DFT results

When the aqueous cleavage of the Si-O bond of Si(NHSiH3)2(OH)-OSiH3 (a cluster model of silicon oxynitride) by water (helped by H3PO4) (3 further explicit waters, etchant at 1 mol/L, associative path) is calculated with ωB97M-V/SMD//B3LYP-D4 (remark: this method missed its lab check; in ωB97M-V/SMD it lies below a neighboring minimum, so is no barrier from that side), the free energy of the hydrogen-transfer transition state TS2 with respect to the isolated reactants at 25 °C is 33.3 kJ mol⁻¹ and the G_rel of the 3rd TS (H transfer, T = 25 °C, zero at separated reactants) is 52.5 kJ mol⁻¹.

When the aqueous cleavage of the Si-N bond of SiF3-NHSiH3 (a cluster model of silicon nitride) by acetic acid (3 further explicit waters, etchant at 1 mol/L, associative path) is calculated with LC-ωPBE-D3(BJ)/SMD//B3LYP-D4 (remark: this method missed its lab check; in ωB97M-V/SMD it lies below a neighboring minimum, so is no barrier from that side), the free energy of the hydrogen-transfer transition state TS2 with respect to the isolated reactants at 25 °C is 10.4 kJ mol⁻¹ and the G_rel of the 3rd TS (H transfer, T = 25 °C, zero at separated reactants) is 11.8 kJ mol⁻¹.

We ran r2SCAN-D4/SMD//B3LYP-D4 on the aqueous cleavage of the Ge-Ge bond of Ge(GeH3)3-GeH3 (a cluster model of germanium) by water (3 further explicit waters, in pure water, direct path with no adduct) (remark: this method missed its lab check; in ωB97M-V/SMD it lies below a neighboring minimum, so is no barrier from that side) and found that its free energy of the hydrogen-transfer transition state TS2 with respect to the isolated reactants at 25 °C is 154.5 kJ mol⁻¹ and its G_rel of the 3rd TS (H transfer, T = 25 °C, zero at separated reactants) is 147.1 kJ mol⁻¹.

When aqueous Si–N cleavage of the Si(OH)3-NHSiH3 cluster model of SiN_x with water as the reactant and H3PO4 as the promoter (3 further explicit waters, etchant at 1 mol/L, associative path) is calculated with r2SCAN-D4/SMD//B3LYP-D4 (remark: this method missed its lab check; in ωB97M-V/SMD it lies below a neighboring minimum, so is no barrier from that side), the free energy of the hydrogen-transfer transition state TS2 with respect to the isolated reactants at 25 °C is 12.4 kJ mol⁻¹.

When H2SO4-assisted hydrolysis of the B-O bond in B(OH)2-OSi(OH)3 (a borosilicate glass cluster model) in aqueous solution (3 further explicit waters, etchant at 1 mol/L, its parts already together, associative path) is calculated with ωB97M-V/SMD//B3LYP-D4 (remark: this method missed its lab check; in ωB97M-V/SMD it lies below a neighboring minimum, so is no barrier from that side), the Gibbs free energy of TS2 (2 H transfers) relative to the separated reactants at 25 °C is 48.8 kJ mol⁻¹.

When the aqueous cleavage of the Si-Si bond of Si(SiH3)F2-SiH3 (a cluster model of silicon) by HF2⁻ with NH4⁺ (3 further explicit waters, etchant at 1 mol/L, its parts already together, associative path) is calculated with LC-ωPBE-D3(BJ)/SMD//B3LYP-D4 (remark: this method missed its lab check; no saddle was found, so a constrained structure stands in for it), the ΔG‡ of TS2 (Si–Si scission, 25 °C) measured from the separated reactants is 81.9 kJ mol⁻¹ and the TS3 free energy relative to the reactants at infinite separation (Si-F bond-forming step with H transfer, T = 25 °C) is 85.4 kJ mol⁻¹.

When Si-F hydrolysis of Si(OSiH3)3-F (fluorinated SiO2 cluster model, aqueous, NH3-assisted) (3 further explicit waters, etchant at 1 mol/L, associative path) is calculated with ωB97M-V/C-PCM//B3LYP-D4 (remark: this method missed its lab check; in ωB97M-V/SMD it lies below a neighboring minimum, so is no barrier from that side), the free energy of the hydrogen-transfer transition state TS2 with respect to the isolated reactants at 25 °C is 34.7 kJ mol⁻¹.

When the breaking of the germanium-germanium bond in GeH(GeH3)(OH)-GeH3 (a molecular model of germanium) by liquid water (3 further explicit waters, in pure water, direct path with no adduct) is calculated with ωB97M-V/SMD//B3LYP-D4 (remark: this method missed its lab check; in ωB97M-V/SMD it lies below a neighboring minimum, so is no barrier from that side), the free energy of the hydrogen-transfer transition state TS2 with respect to the isolated reactants at 25 °C is 126.0 kJ mol⁻¹.

When Si–O bond cleavage in the silicon cluster model Si(SiH3)3-OH by HF in aqueous solution (3 further explicit waters, etchant at 1 mol/L, associative path) is calculated with ωB97M-V/SMD//B3LYP-D4 (remark: this method missed its lab check; in ωB97M-V/SMD it lies below a neighboring minimum, so is no barrier from that side), the ΔG_TS2 (Si-O breaking + 2 H transfers, T = 25 °C, relative to the free reactants) is 62.5 kJ mol⁻¹.

When the SiON wet-etch step in which HF cleaves the Si-N bond of the model cluster Si(OSiH3)2(OH)-NHSiH3 in water (3 further explicit waters, etchant at 1 mol/L, associative path) is calculated with PBE0-D3(BJ)/SMD//B3LYP-D4 (remark: this method missed its lab check; in ωB97M-V/SMD it lies below a neighboring minimum, so is no barrier from that side), the free energy of the hydrogen-transfer transition state TS2 with respect to the isolated reactants at 25 °C is 43.2 kJ mol⁻¹.

We ran ωB97M-V/SMD//B3LYP-D4 on the aqueous cleavage of the Si-O bond of Si(OSiH3)2F-OSiH3 (a cluster model of SiO2) by water (helped by NH4⁺) (3 further explicit waters, etchant at 1 mol/L, associative path) (remark: this method missed its lab check; in ωB97M-V/SMD it lies below a neighboring minimum, so is no barrier from that side) and found that its free energy of the hydrogen-transfer transition state TS2 with respect to the isolated reactants at 25 °C is 57.0 kJ mol⁻¹, its G_rel of the 3rd TS (H transfer, T = 25 °C, zero at separated reactants) is 65.7 kJ mol⁻¹ and its ΔG_TS4 relative to the sum of the isolated reactants (Si-O scission, T = 25 °C) is 62.9 kJ mol⁻¹.

When the aqueous cleavage of the Si-N bond of Si(NH2)3-N(SiH3)2 (a cluster model of silicon nitride) by H2F3⁻ (3 further explicit waters, etchant at 1 mol/L, associative path) is calculated with LC-ωPBE-D3(BJ)/SMD//B3LYP-D4 (remark: this method missed its lab check; in ωB97M-V/SMD it lies below a neighboring minimum, so is no barrier from that side), the free energy of the hydrogen-transfer transition state TS2 with respect to the isolated reactants at 25 °C is 0.4 kJ mol⁻¹.

When aqueous Si–N cleavage of the Si(NH2)3-NHSiF3 cluster model of SiN_x with water as the reactant and H3PO4 as the promoter (3 further explicit waters, etchant at 1 mol/L, associative path) is calculated with r2SCAN-D4/SMD//B3LYP-D4 (remark: this method missed its lab check; in ωB97M-V/SMD it lies below a neighboring minimum, so is no barrier from that side), the free energy of the hydrogen-transfer transition state TS2 with respect to the isolated reactants at 25 °C is -26.8 kJ mol⁻¹, the free energy at 25 °C of the third activated complex (2 hydrogen transfers) with the separated reactants taken as zero is -28.0 kJ mol⁻¹, the Gibbs free energy of the fourth transition state (H transfer) relative to the separated reactants at 25 °C is -19.7 kJ mol⁻¹ and the G(TS5) − G(separated reactants) for H transfer at 25 °C is -21.1 kJ mol⁻¹.

When the aqueous cleavage of the Si-O bond of SiH2(SiH3)-OH (a cluster model of silicon) by HF with H3O⁺ (3 further explicit waters, etchant at 1 mol/L, its parts already together, associative path) is calculated with r2SCAN-D4/SMD//B3LYP-D4 (remark: this method missed its lab check; no saddle was found, so a constrained structure stands in for it), the ΔG‡(TS2) with respect to the separated reactants for Si–O bond scission at 25 °C is 21.8 kJ mol⁻¹.

We ran ωB97M-V/C-PCM//B3LYP-D4 on the Si–N bond-breaking reaction between HF and Si(NH2)(OH)2-N(SiH3)2 (silicon nitride in the cluster approximation) under aqueous conditions (3 further explicit waters, etchant at 1 mol/L, associative path) (remark: this method missed its lab check; in ωB97M-V/SMD it lies below a neighboring minimum, so is no barrier from that side) and found that its free energy of the hydrogen-transfer transition state TS2 with respect to the isolated reactants at 25 °C is 40.1 kJ mol⁻¹ and its free energy at 25 °C of the third activated complex (2 hydrogen transfers) with the separated reactants taken as zero is 43.5 kJ mol⁻¹.

We ran r2SCAN-D4/SMD//B3LYP-D4 on the aqueous cleavage of the Si-O bond of Si(OH)3-OH by HF (2 further explicit waters, etchant at 1 mol/L, associative path) (remark: this method missed its lab check; in ωB97M-V/SMD it lies below a neighboring minimum, so is no barrier from that side) and found that its Gibbs free energy of TS2 (2 H transfers) relative to the separated reactants at 25 °C is 37.4 kJ mol⁻¹.

We ran ωB97M-V/SMD//B3LYP-D4 on the aqueous scission of the silicon–nitrogen bond in Si(NH2)3-NHBH2 (a molecular model for SiBN) by HF in the presence of H3O⁺ (3 further explicit waters, etchant at 1 mol/L, its parts already together, associative path) (remark: this method missed its lab check; in ωB97M-V/SMD it lies below a neighboring minimum, so is no barrier from that side) and found that its free energy of the hydrogen-transfer transition state TS2 with respect to the isolated reactants at 25 °C is -46.8 kJ mol⁻¹.

We ran DLPNO-CCSD(T)/CBS//B3LYP-D4 plus ωB97M-V/SMD solvation on the aqueous cleavage of the Si-Ge bond of SiH3-GeH3 (a cluster model of SiGe) by OH⁻ (3 further explicit waters, etchant at 1 mol/L, associative path) (remark: this method missed its lab check; no saddle was found, so a constrained structure stands in for it; in ωB97M-V/SMD it lies below a neighboring minimum, so is no barrier from that side) and found that its ΔG‡(TS2) with respect to the separated reactants for Si–Ge bond scission at 25 °C is 18.5 kJ mol⁻¹.

We ran LC-ωPBE-D3(BJ)/SMD//B3LYP-D4 on the aqueous cleavage of the Ga-As bond of Ga(OH)2(H2O)-AsH2 (a cluster model of GaAs) by water (3 further explicit waters, in pure water, hydrolysis) (remark: this method missed its lab check; no saddle was found, so a constrained structure stands in for it; includes the metal's uptake of water; the metal may hold too few waters) and found that its ΔG‡(TS2) with respect to the separated reactants for Ga–As bond scission at 25 °C is 89.6 kJ mol⁻¹.

We ran ωB97M-V/SMD//B3LYP-D4 on the aqueous cleavage of the Si-O bond of Si(OH)2F-OSi(OH)3 (a cluster model of SiO2) by water (helped by H2PO4⁻) (3 further explicit waters, etchant at 1 mol/L, associative path) (remark: this method missed its lab check; in ωB97M-V/SMD it lies below a neighboring minimum, so is no barrier from that side) and found that its Gibbs free energy of TS2 (2 H transfers) relative to the separated reactants at 25 °C is 20.8 kJ mol⁻¹ and its ΔG_TS4 relative to the sum of the isolated reactants (Si-O scission, T = 25 °C) is 36.1 kJ mol⁻¹.

We ran ωB97M-V/SMD//B3LYP-D4 on the aqueous cleavage of the Si-Si bond of Si(SiH3)2(OH)-SiH3 (a cluster model of silicon) by HF2⁻ (1 further explicit water, etchant at 1 mol/L, associative path) (remark: this method missed its lab check; no saddle was found, so a constrained structure stands in for it; with so few waters the separated reactants lie too high, so the etchant seems too reactive) and found that its ΔG‡ of TS2 (Si–Si scission, 25 °C) measured from the separated reactants is 73.9 kJ mol⁻¹.

We ran LC-ωPBE-D3(BJ)/SMD//B3LYP-D4 on the Si–N bond-breaking reaction between HF and Si(NHSiH3)2F-NHSiH3 (silicon nitride in the cluster approximation) under aqueous conditions (3 further explicit waters, etchant at 1 mol/L, associative path) (remark: this method missed its lab check; in ωB97M-V/SMD it lies below a neighboring minimum, so is no barrier from that side) and found that its free energy of the hydrogen-transfer transition state TS2 with respect to the isolated reactants at 25 °C is 30.7 kJ mol⁻¹.

We ran LC-ωPBE-D3(BJ)/SMD//B3LYP-D4 on the aqueous cleavage of the Si-O bond of Si(OH)3-OH by HF with acetic acid (3 further explicit waters, etchant at 1 mol/L, its parts already together, associative path) (remark: this method missed its lab check; in ωB97M-V/SMD it lies below a neighboring minimum, so is no barrier from that side) and found that its free energy of the hydrogen-transfer transition state TS2 with respect to the isolated reactants at 25 °C is 28.8 kJ mol⁻¹.

When the SiON wet-etch step in which H3PO4 cleaves the Si-O bond of the model cluster Si(NHSiH3)(OSiH3)(OH)-OSiH3 in water (3 further explicit waters, etchant at 1 mol/L, associative path) is calculated with LC-ωPBE-D3(BJ)/SMD//B3LYP-D4 (remark: this method missed its lab check; in ωB97M-V/SMD it lies below a neighboring minimum, so is no barrier from that side), the Gibbs free energy of TS2 (2 H transfers) relative to the separated reactants at 25 °C is 49.8 kJ mol⁻¹.